Crystal, Method, Remark, Result
PbZr0.25Sn0.75O3/K0.5Ag0.5TaO3 on CaZr0.5Sn0.5O3(001), a dielectric-dependent hybrid + spin-orbit coupling, this method failed a lab check: barrier for electrons, electron barrier from the first layer into the second -0.116 eV
I-43d Y2C3(100) on Pa-3 PtAs2(100), r2SCAN+rVV10, this method failed a lab check: work of separation, work of separation 2.36 J/m²
Y2C(0001) (R-3m)/TiAl3(101) (I4/mmm) interface, r2SCAN+rVV10, -, work of separation 2.47 J/m²; shortest distance across 2.88 Å; contact potential -0.48 eV
LuS(100) (Fm-3m)/Mo2GaC(0001) (P63/mmc) interface, r2SCAN+rVV10, -, work of separation 2.57 J/m²; shortest distance across 2.88 Å; contact potential -2.09 eV